compound  symmetry  case  functional  remark  result
amorphous Ga-Zn oxide (Ga:Zn = 5:1)  -  O atom (bonded to 1 Ga and 2 Zn; 2.08 Å from the defect) at interstitial H (charge +1; as a hydroxyl; nearest metals Ga at 2.4 Å, Zn at 2.6 Å, Ga at 2.6 Å, Zn at 3.1 Å and Ga at 3.1 Å)  r2SCAN  such values missed their lab check; a learned potential made the glass; includes a lasting rearrangement of the glass  ¹⁷O quadrupole coupling constant (C_Q) 5.04 MHz; η (EFG) 0.52
otherwise clean Si0.75Ge0.25(001)-2×1  -  band of the bend of SiH bonded to Ge and two Si (mixed with the bend of SiH bonded to three Si; 2 modes per cell) at the reacting site before the step H* + H* → H2(g) (at the two atoms of one dimer (Si-H and Si-H)), lateral cell size 2.4 nm²  rev-vdW-DF2  not checked against measurements  IR intensity per cell with the field normal to the surface 0.3 km/mol
cubic SrTiO3 (Pm-3m) doped with Y on 12.5% of the Sr sites (2.1×10²¹ cm⁻³)  -  periodic array of neutral dopants, at the undoped r2SCAN lattice, site symmetry m-3m  r2SCAN  not checked against measurements; forms that distort the whole host were lower  average Y nearest-neighbor distance 2.682 angstrom; off-centre displacement of yttrium 0.00 angstrom; mean NN distance d_NN of the replaced atom (undoped host) 2.762 angstrom
gas-phase dissociative ionization e⁻ + TeH(NHtBu) → TeH⁺ + NHtBu + 2 e⁻  -  -  B2GP-PLYP-D3(BJ)//ωB97X-D3(BJ)  not checked against measurements  0 K thermochemical threshold energy 10.93 eV
rock-salt TaC  Fm-3m  C-site B neighboring a C-site vacancy (B_C–V_C), lowest-energy structure on the migration pathway  r2SCAN  a rival form or path lies close; not checked against measurements  relaxation volume 0.2 Å^3
a-In-Zn-O (cation ratio In:Zn = 1:1)  -  O atom (bonded to 1 In and 2 Zn; 2.98 Å from the defect) at an O vacancy (charge +2; the missing O was bonded to 2 In and 2 Zn; nearest metals In at 2.4 Å, In at 2.7 Å, Zn at 2.7 Å, Zn at 2.7 Å and Zn at 2.7 Å)  LAK on r2SCAN geometries  such values missed their lab check; a learned potential made the glass  ¹⁷O quadrupole coupling constant (C_Q) -3.70 MHz
wurtzite GaN  P63mc  Zn on Ga's site next to interstitial F, charge -1, spin 1/2, about Cs symmetry, nucleus: Ga with 4 N at 1.94 to 1.95 Å, 4.14 Å from the atom with the most spin, mean of 2 alike  PBEsol on HSE06 geometries  -  ⁶⁹Ga nuclear quadrupole coupling eQV_zz/h 1.78 MHz; site spin magnetisation (Voronoi-cell integration) 0.003 electrons
amorphous In-Ga oxide (In:Ga = 1:1)  -  36 Ga atoms, defect-free, quenched sample 6  r2SCAN  not checked against measurements; a learned potential made the glass  std dev of initial-state ΔBE(Ga 1s) over atomic sites 0.21 eV; lowest initial-state Ga 1s core-level shift (CLS) with respect to the mean binding energy -0.49 eV; largest upward shift of the Ga 1s core-level binding energy from its site-averaged value (initial-state model) 0.39 eV
h-BN  P63/mmc  C on N's site next to interstitial H, at the measured lattice, charge 0, atom: N with 3 B at 1.44 to 1.45 Å, 2.5 Å from the defect  HSE06 ΔSCF on r2SCAN geometries  such values missed their lab check  E_B(N 1s) − E_B(N 1s, perfect crystal) -0.12 eV
loss of one H atom from adsorbed Mo(CH2CHCHCH2)3 to the Mo(110) surface, leaving Mo(CH2CHCHCH2)2(CH2CHCCH2)* and H*, at an oxygen precoverage of 11.4 atoms per nm²  -  simulation cell of 1.75 nm² in the surface plane  harmonic transition-state theory on rev-vdW-DF2  this method missed its lab check on clean surfaces' barriers; the layer has a lower arrangement that the search missed; the barrier may be far too high, as the path may not begin at the reactant's lowest pose; the layer rearranges into a higher form than its reference, and a lower one may exist; any barrier to entering the layer is left out; may be too fast, as any rise to the separated fragments isn't counted  log₁₀ of the reaction probability per gas-surface collision at 300 °C, without blocking by the layer 0.0
β-Si3N4(0001) with 6.0 NH2 and 6.0 NH per nm²  -  band of the C-H stretch of CH bonded to two C and Ru (the higher in wavenumber of 2 such; 2 modes per cell) at the reacting site after the step Ru(chd)(CO)3 → Ru(chd)(CO)2* + CO (chd = 1,3-cyclohexadiene), 1.5 nm² cell  PBEsol  the product may have lower forms  mean bond length ⟨r⟩ of the stretching bonds 1.095 angstrom
H adsorbed on clean GaAs(110), coverage 11.8 nm⁻²  -  removal of one surface atom as AsH3(g), lateral cell area of 1.35 nm²  RPBE//r2SCAN+rVV10  not checked against measurements; a rebuilt layer, which a real surface needn't reach; an upper bound  removal energy at the easiest site found, with any ligands taken from the surface 0.69 eV
monoclinic HfO2  P21/c  O-site N neighboring Hf-site Zr (N_O–Zr_Hf), 0 charge state, spin-1/2, at the O site with 3 Hf neighbors at an average distance of 2.08 Å, near-C1 symmetry  DD-PBE0 on HSE06 geometries  this charge is never the stable one  summed spin population Σρ(Hf) 0.01 electrons; summed spin population Σρ(N) 0.84 electrons; summed spin population Σρ(O) 0.16 electrons; summed spin population Σρ(Zr) -0.01 electrons
4H-SiC  -  Si-site vanadium neighboring the C self-interstitial, 4H polytype, charge 0, spin 1/2, on the quasi-cubic site of Si, about Cs symmetry, nucleus: V with 5 C at 1.87 to 2.04 Å, part of the defect and with the most spin  PBEsol on HSE06 geometries  not checked against measurements  ⁵¹V quadrupolar coupling constant 7.27 MHz
Mo diffusing along the (10-13)[1-210] STGB of hcp Ru  -  -  RPBE  the same calculation in r2SCAN missed its lab check  Mo_Ru–V_Ru pair migration barrier along [1-210] 1.18 eV; Mo_Ru–V_Ru pair migration barrier along [30-3-2] 2.59 eV
water-induced splitting of the Si–N linkage of Si(NH2)2(OH)-NHSiH3 (a molecular model of silicon nitride) in aqueous media  -  1 extra explicit H2O, pure water, associative mechanism  PBE0-D3(BJ)/SMD//B3LYP-D4  this method missed its lab check; in ωB97M-V/SMD it lies below a neighboring minimum, so is no barrier from that side  Gibbs energy ΔG of transition state 2 (transfer of hydrogen) relative to the infinitely separated reactants at 25 °C 36.1 kJ/mol; G_rel of the 3rd TS (H transfer, T = 25 °C, zero at separated reactants) 36.2 kJ/mol
bare Rh(111) surface  -  surface Rh atom (bonded to H and 9 Rh; 0.1 Å above the adsorbate-free surface's top heavy atom; one of 2 alike) beside the adsorbed product of the step C5H5* → C5H4* + H* (earlier: Cp is adsorbed alone), adsorption density 1.01 nm⁻²  RPBE ΔSCF on r2SCAN+rVV10 geometries  its lab check passed, but had no case like this; the product may have lower forms  E_B(Rh 3d5/2) (E_F = 0, calibrated to one experimental line) 306.79 eV; Rh 3d5/2 binding energy shift relative to the substrate peak -0.43 eV
alpha-Al2O3  -  Al-site Ni (Ni_Al), charge 0, spin 1/2, about C1 symmetry, nucleus: O with 3 Al at 1.84 to 1.96 Å and 1 Ni at 2.01 Å, 2.01 Å from the atom with the most spin  r2SCAN on HSE06 geometries  -  nuclear quadrupole coupling constant of ¹⁷O 2.58 MHz; site spin magnetisation (Voronoi-cell integration) 0.071 electrons
Hf  P63/mmc  interstitial Cl, under 1 bar of Cl2, if no compound forms  RPBE on rescaled r2SCAN geometries  not checked against measurements  log₁₀ solubility of Cl (Cl/host atomic ratio) at 100 °C -4.7; log₁₀ solubility of Cl (Cl/host atomic ratio) at 400 °C -4.8; log₁₀ solubility of Cl (Cl/host atomic ratio) at 800 °C -4.8
reaction SiH3CH3* → SiH2CH3* + H* on Ni/Si-terminated NiSi(111) precovered with 1.9 (Cp) per nm²  -  simulation cell of 1.54 nm² in the surface plane  harmonic transition-state theory on RPBE//rev-vdW-DF2  any barrier to entering the layer is left out  log₁₀ of the reaction probability per gas-surface collision at 300 °C, without blocking by the layer -7.3
Al(C2H5)2(EtCp) adsorbed on Al/Ru-terminated RuAl(110)  -  -  RPBE//rev-vdW-DF2  the same calculation in rev-vdW-DF2 missed its lab check; an adsorbate's ring lies on the surface, and has nearly left its metal  surface binding energy of the adsorbate, E_b (negative if bound) -0.58 eV; formation energy relative to Al(s), CH4(g) and H2(g) 10.67 eV
CH3N(CH2)CH2CH2N adsorbed on the Al-terminated Ni2Al3(10-11) surface  -  -  rev-vdW-DF2  -  net QTAIM charge on the adsorbate -2.57 e; work function shift on adsorption at 1 adsorbate per 1.21 nm² -0.77 eV; top harmonic vibrational frequency of the adsorbed species 3006 1/cm
Hf(NH3)Br2(a) → HfBr2(a) + NH3(a), HfN(100), Hf/N termination  -  -  harmonic transition-state theory on r2SCAN+rVV10//rev-vdW-DF2  the same calculation in rev-vdW-DF2 missed its lab check on barriers  log10 of the forward rate constant in s⁻¹ at 200 °C 4.3; log10 of the forward rate constant in s⁻¹ at 300 °C 5.8; log10 of the forward rate constant in s⁻¹ at 400 °C 6.9; lg(k_rev/s⁻¹) at 300 °C, site-normalised, unit coverages 5.3
reaction Al(N(CH3)2)2(CH3)* → Al(N(CH3)2)(CH3)* + N(CH3)2* on Al-terminated D023-ZrAl3(110)  -  -  harmonic transition-state theory on optB88-vdW//rev-vdW-DF2  the same calculation in rev-vdW-DF2 missed its lab check on barriers  log10 of the forward rate constant in s⁻¹ at 200 °C 6.9; log10 of the forward rate constant in s⁻¹ at 300 °C 8.1; log10 of the forward rate constant in s⁻¹ at 400 °C 8.9; lg(k_rev/s⁻¹) at 300 °C, site-normalised, unit coverages 3.9; log10 γ at 300 °C, γ = reaction probability per gas-surface collision 0.0